Simulation summary

| compound | functional | remark | energy of reaction with all species adsorbed separately [eV] |
|---|---|---|---|
| dissociation of adsorbed CH3C(CH2)O into adsorbed CH3CCH2 and O on Mo(110) | RPBE//rev-vdW-DF2 | not checked against measurements | -1.41 |
| ring-opening step cyclo[C(CC)CCC(CH3)(O)CHCH]* -> CH3C(O)CHCHC(CC)CC* on the Ru(10-11) surface | rev-vdW-DF2 | not checked against measurements | -0.29 |